Lu6In5CrO18 (space group Cm) by r2SCANh → calculated least direct gap 2.21 eV, density 8.24 g/cm³, energy above competing phases 59 meV/atom
Rb2SiP2 (space group Ibam) by HSE06 → calculated least direct gap 2.55 eV, calculated band gap with spin-orbit coupling 1.94 eV, density 2.89 g/cm³, energy above competing phases -125 meV/atom